First-principles data

| compound | symmetry | system | functional | remark | result |
|---|---|---|---|---|---|
| tetragonal CuAu | No. 123 | brittle cleavage parallel to the (110) crystallographic plane, L10 structure, cut between atomic planes 1.42 Å apart, with Cu outermost on one side and Au on the other | DFT-r2SCAN | - | traction (at a rigid opening of 0.15 Å) 9.43 GPa; traction (at a rigid opening of 0.3 Å) 14.3 GPa; traction (at a rigid opening of 0.45 Å) 16.5 GPa; traction (at a rigid opening of 0.6 Å) 17.2 GPa; traction (at a rigid opening of 0.7 Å) 17.2 GPa; traction (at a rigid opening of 0.8 Å) 17.1 GPa |
| cubic CaF2 | No. 225 | migration of the germanium interstitial, path: the lowest for long-range travel, charge 0 | DFT-r2SCAN | not checked against measurements | migration barrier 0.88 eV; migration volume (positive if pressure raises the barrier) -1.3 Å³; slope of the migration barrier with tensile biaxial strain in the (001) plane (minimum over orientations) -60 meV/%; slope of the migration barrier with tensile biaxial strain in the (001) plane (maximum over orientations) 65 meV/%; slope of the migration barrier with tensile strain under uniaxial stress along [110] (minimum over orientations) -96 meV/%; slope of the migration barrier with tensile strain under uniaxial stress along [110] (maximum over orientations) 64 meV/% |
| hydroxylated α-Al2O3(0001) slab bearing 15.3 bridging OH per square nanometer of surface | - | band of the O-H stretch of hydrogen-bonded OH bonded to two Al (one mode per cell) at the reacting site before the step Ru(dmbd)(CO)3 → Ru(dmbd)(CO)2* + CO (dmbd = 2,3-dimethylbutadiene), 1.4 nm² cell | r2SCAN+rVV10 | not checked against measurements | infrared intensity (per cell, field normal to the surface) 0.3 km/mol |
| SiO2(101) (α-cristobalite, single SiOH: 4.9 nm⁻²) | - | O atom (in ClCrO2; bonded to Cr; accepting an H bond from O; one of 2 alike) of the adsorbed product of the step O-H* + CrO2Cl2 → O-CrO2Cl* + HCl, coverage 0.61 per nm² | HSE06 ΔSCF on r2SCAN+rVV10 geometries | not checked against measurements; the product may have lower forms; less sure, as electrons probably drifted into a level that the hole pulls down | core-level O 1s binding-energy shift (relative to O bonded to Cr in gaseous CrO2Cl2) -0.85 eV |
| InP | - | technetium atom occupying an indium lattice site (TcIn), net spin 2 μB at charge +2 and 1 μB at charge +1 | DFT-r2SCAN | one charge would lose its carrier to a band; from an extrapolated curve; such barriers missed their lab check, and real ones can be far lower | classical capture barrier from the configuration-coordinate curves (electron capture at charge +2) 2.15 eV |
| rutile TiO2 | P42/mnm | Mn on Ti's site, charge -1, spin 2, about D2h symmetry, nucleus: Mn with 6 O at 1.94 to 2.09 Å, part of the defect and with the most spin | PBEsol on HSE06 geometries | - | net spin on the atom (in its Voronoi cell) 3.435 electrons |
| InGaZnO4 in a low-density amorphous state at 5.53 g/cm³ | - | Ga atom (neighbours O at 1.81, 1.82, 1.85 and 1.86 Å; nearest metal Ga at 3.08 Å; 3.98 Å from the defect) at an O vacancy holding one H (charge 0; as H on metal; the missing O was bonded to 1 Ga and 2 Zn; nearest metals Zn at 1.6 Å, Zn at 1.8 Å, Ga at 2.2 Å, Zn at 3.3 Å and Ga at 3.3 Å) | LAK on r2SCAN geometries | not checked against measurements; a learned potential made the glass; the isotropic part lacks core polarization; this form is never the stable one in HSE06 | isotropic ⁶⁹Ga hyperfine coupling 83.9 MHz; principal ⁶⁹Ga hyperfine value (smallest in size) 80.3 MHz; principal ⁶⁹Ga hyperfine value (middle in size) 80.5 MHz; principal ⁶⁹Ga hyperfine value (largest in size) 91.0 MHz |
| splitting of CHC(O)CCHCHC* into co-products CCHCHCCO* and CH* on the (111) face of platinum | - | - | harmonic transition-state theory on RPBE//rev-vdW-DF2 | - | log10 of the forward rate constant in s⁻¹ (200 °C) 3.7; log10 of the forward rate constant in s⁻¹ (300 °C) 5.4; log10 of the forward rate constant in s⁻¹ (400 °C) 6.6; log10 of the backward rate constant in s⁻¹ (300 °C, per site at unit coverages) -1.3 |
| baddeleyite (ZrO2) | - | silicon-germanium pair (SiZr–GeZr), charge +1, spin 1/2, about C1 symmetry, nucleus: Ge with 5 O at 1.80 to 1.93 Å, part of the defect, 4.77 Å from the atom with the most spin | PBEsol on HSE06 geometries | the isotropic part lacks core polarization | isotropic ⁷³Ge hyperfine coupling a 0.12 MHz; axial ⁷³Ge hyperfine coupling b (A∥ = a + 2b) -0.04 MHz |
| the reactant complex of the gas-phase protolysis MoI4 + (CH3)2NNH2 → Mo(CH3N(CH3)NH)I3 + HI | - | triplet | PW6B95-D3(BJ)//ωB97X-D3(BJ) | not checked against measurements | enthalpy at 298 K relative to the separated reactants -85.4 kJ/mol |
| amorphous oxide of Ga and Zn in the atomic ratio 5:1 | - | O atom (bonded to 3 Ga; 2.76 Å from the defect) at an O vacancy with one H 2.8 Å away (charge -1; as H on metal; the missing O was bonded to 3 Ga; the metals nearest to the vacant site are Ga at 1.5 Å, Ga at 1.6 Å, Ga at 2.3 Å, Ga at 2.9 Å and Ga at 3.1 Å) | LAK on r2SCAN geometries | such values missed their lab check; a learned potential made the glass; metals trap two of the electrons | quadrupole coupling C_Q of ¹⁷O 5.79 MHz |
| wurtzite GaN | P63mc | Ca on Ga's site, charge 0, spin 1/2, about Cs symmetry, nucleus: Ca with 4 N at 2.20 to 2.26 Å, part of the defect, 2.26 Å from the atom with the most spin | DFT-HSE06 | the isotropic part lacks core polarization | isotropic ⁴³Ca hyperfine coupling a -12.1 MHz; axial ⁴³Ca hyperfine coupling b (A∥ = a + 2b) -6.92 MHz |
| a-SiO2 with OH:Si = 1:6 (Si36O75H6 cell) | - | reaction Si-OH + HBr → Si-Br + H2O of one molecule with one Si-OH bond, lowest found in a search over such bonds | rev-vdW-DF2 on r2SCAN+rVV10 geometries | barely checked against measurements; the glass is a bond-switching model; probably about 0.2 eV too low, to judge by coupled cluster on molecules | transition-state energy (relative to the free gas and the empty glass) 0.62 eV |
| (110) face of bare tantalum | - | ordered monolayer of the carboxylic acid C19H38O2 (R-COOH → RCOO* + ½ H2, R = octadecyl), 3.72 molecules per nm², 2 per cell | rev-vdW-DF2 | this kind of calculation missed its lab check; such changes were mostly too negative; a carboxylate has bent over, and binds through its carbon too | change in work function on coating -1.32 eV |
| Be-Si codoped zincblende GaN with 25% and 25% of the cations replaced, respectively | - | stress-free, one quasi-random Ga24Be12Si12N48 cell | DFT (LDA) | not checked against measurements | energy relative to the wurtzite phase -16.4 meV per formula unit |
| P6₃mc phase of InN with 2.78% of its nitrogen atoms replaced by sulfur (8.9×10²⁰ cm⁻³) | - | periodic array of neutral dopants, at the undoped r2SCAN lattice, no spin-orbit coupling | DFT-r2SCAN | not checked against measurements | band velocity relative to the undoped band's (corrected for the array's band folding, at the Fermi surface) 1; spectral weight kept by the unfolded band (at the Fermi surface) 98 %; share of the band on S (at the Fermi surface) 1.0 %; share of the band on the replaced atom before doping (at the Fermi surface) 1.7 % |
| amorphous InGaZnO_x (In/Ga/Zn molar ratio 5/1/3) | - | In atom (bonded to 6 O; 3.32 Å from the defect) at an O vacancy holding one H (charge +1; as H on metal; the missing O was bonded to 2 In and 2 Zn; nearest metals Zn at 1.8 Å, In at 2.2 Å, In at 2.2 Å, Zn at 2.9 Å and Zn at 3.5 Å) | LAK on r2SCAN geometries | such values missed their lab check, which had only other elements; a learned potential made the glass | quadrupole coupling C_Q of ¹¹⁵In -247 MHz |
| clean (10-10) surface of AlN | - | B atom (in B2H6; bonded to 3 H, and to N of the surface) of reacted B2H6 (rearranged), coverage 1.08 per nm² | r2SCAN on r2SCAN+rVV10 geometries | other products may be lower | Bader charge of B (ground state) 1.91 e; Bader charge of B (with the core hole, counting its charge) 0.34 e; adsorbate's gain of Bader electrons with the core hole (which overstates the charge transfer) 0.70 |
| monoclinic HfO2 | No. 14 | niobium-fluorine pair (NbHf–FO), charge -1, spin 1/2, on the O site with 3 Hf at a mean 2.08 Å, about C1 symmetry, nucleus: F with 2 Hf at 2.09 to 2.22 Å and 1 Nb at 2.24 Å, part of the defect, 2.24 Å from the atom with the most spin | DFT-HSE06 | this charge is never the stable one; in a test radical the isotropic part was over 25% off the all-electron value | isotropic ¹⁹F hyperfine coupling a -33.5 MHz; axial ¹⁹F hyperfine coupling b (A∥ = a + 2b) -10.1 MHz |
| adsorbate-free CoSi2(111) cut to expose an intact Si-Co-Si sandwich layer | - | F atom (bonded to Mo; 3.0 Å above the adsorbate-free surface's top heavy atom) of intact adsorbed MoF6, coverage 0.91 per nm² | r2SCAN on r2SCAN+rVV10 geometries | partly dissociated, with a bond stretched by over 18%; at best metastable, as a reacted form is lower | Bader charge of F (ground state) -0.59 e; Bader charge of F (with the core hole, counting its charge) 0.02 e; adsorbate's gain of Bader electrons with the core hole (which overstates the charge transfer) 0.84 |
| cubic Mo | No. 229 | atomic S_ads on the (110) face, unreconstructed, with the step along [1-11], on the vicinal (5 4 -1) surface with terraces 11.5 Å wide, one S per 8.1 Å of step, with S in the terrace's middle, bonded to 3 Mo of the terrace | DFT-PBEsol | converged only to about 0.04 eV | change in the work function from the clean surface's 0.02 eV |
| wet-etch step in which aqueous HF2⁻ breaks the SiH2-Si bond on a Si(100)-like edge of the H-capped Si10 cage | - | 3 further explicit waters, etchant at 1 mol/L, associative path | ωB97M-V/SMD//B3LYP-D4 | this method missed its lab check; rough, as its top isn't a saddle; B3LYP-D4 and ωB97M-V disagree, so the saddle may be misplaced | gas-phase electronic part of the Gibbs energy barrier at 25 °C -61.8 kJ/mol; continuum solvation part of the Gibbs energy barrier at 25 °C 97.1 kJ/mol; zero-point part of the Gibbs energy barrier at 25 °C 3.3 kJ/mol; thermal enthalpy part of the Gibbs energy barrier at 25 °C 3.2 kJ/mol |
| amorphous InGaZnO_x (In/Ga/Zn molar ratio 10/1/1) | - | O atom (bonded to 3 In and 1 Zn; 3.09 Å from the defect) at an O vacancy (charge +2; the missing O was bonded to 4 In; nearest metals In at 2.1 Å, In at 2.2 Å, In at 2.5 Å, In at 2.7 Å and In at 3.0 Å) | LAK on r2SCAN geometries | such values missed their lab check; a learned potential made the glass; includes a lasting rearrangement of the glass | quadrupole coupling C_Q of ¹⁷O 1.16 MHz |
| β-Si3N4(0001) surface terminated with 6.0 NH2 and 6.0 NH per nm² | - | band of the bend of NH bonded to two Si (the lower in wavenumber of 2 such; 3 modes per cell) at the reacting site before the step N-H* + HfBr4 → N-HfBr3* + HBr, 1.5 nm² cell | DFT-PBEsol | not checked against measurements; rough, from few k-points | infrared intensity (per cell, summed over both in-plane directions) 230 km/mol |
| cubic BAs | No. 216 | molybdenum interstitial (Mo_i), neutral | PBEsol (partly with r2SCAN force constants) + T-matrix | not checked against measurements; from a small supercell, whose images affect the defect strongly; the force constants are rough | lowest resonant phonon-scattering frequency (sharp or broad, from the scattering phase shifts) 3.1 THz |
| RhCl(PF3)2* → RhCl(PF3)* + PF3* on Rh(211) precovered with 7.9 O atoms/nm² | - | 1.78 nm² cell | harmonic transition-state theory on RPBE//rev-vdW-DF2 | the barrier may be far too high, as the path may not begin at the reactant's lowest pose; the layer rearranges into a higher form than its reference, and a lower one may exist; may be too fast, as any rise to the separated fragments isn't counted | log10 of the reaction probability per collision from the gas (300 °C, if the layer doesn't block it) -9.5 |
| cubic C | No. 227 | substitutional platinum atom (PtC), charge +1, spin 1/2, about C3v symmetry, nucleus: C with 4 C at 1.49 to 1.56 Å, 4.35 Å from the atom with the most spin, mean of 3 alike | r2SCAN on HSE06 geometries | - | net spin on the atom (in its Voronoi cell) 0.017 electrons |
| subsurface B_i in NiAl(100) (Al termination) | - | 1.5 B atoms/nm², most stable site up to 2.15 Å deep | RPBE on rescaled rev-vdW-DF2 geometries | the same calculation in rev-vdW-DF2 missed its lab check on pure metals; the clean slab may be magnetic; a host atom moved far off its site; metastable, as a structure with a displaced host atom lies lower | absorption energy (B taken from gaseous BH3 minus 3/2 H2, negative if exothermic) 0.90 eV |
| hexagonal Ti | No. 194 | unsupported (0001) film with a thickness of 1.86 nm, made, 8 atomic layers | DFT-r2SCAN | not checked against measurements; magnetic here, unlike the bulk, perhaps spuriously | excess energy over the bulk crystal (0 K) 0.231 eV/atom; excess energy per nominal surface area (0 K) 1.98 J/m² |
| Nb_Si defect 2.6 Å beneath the Si/Ti-terminated (0001) surface of Ti5Si3 | - | - | rev-vdW-DF2 | - | height of Nb above the clean surface's top atoms -2.52 Å; displacement of Nb from the lattice site 0.22 Å; distance from Nb to the nearest Ti 2.61 Å; distance from Nb to the nearest Si 2.76 Å; Bader charge of Nb -0.93 e; largest displacement of a host atom 0.23 Å |
| surface step SiH3N(CH3)2* → N(CH3)2* + SiH3* on molybdenum/silicon-terminated tetragonal MoSi2(110) | - | - | r2SCAN+rVV10//rev-vdW-DF2 | the same calculation in rev-vdW-DF2 missed its lab check | activation barrier from the adsorbed reactant 0.91 eV; energy of the transition state relative to the gas-phase reactant -0.99 eV |
| MgAl2O4 in the amorphous state | - | reaction Mg-O + HF → Mg-F + H-O of one molecule with one Mg-O bond, at one 2.12 Å bond picked for a low product, with the attacked Mg bonded to 5 O, and the leaving O to 1 Al and 3 Mg at angles of 83°, 88° and 128° to the bond | r2SCAN on r2SCAN+rVV10 geometries | the same calculation in r2SCAN+rVV10 missed its lab check on reaction energies; a learned potential made the glass; other bonds change too; the search is unsure in glasses with a metal; the molecule falls apart with no barrier; the attacked bond doesn't fully break; includes a lasting rearrangement of the glass | reaction energy (from the free gas and the empty glass, negative if favourable) -1.73 eV |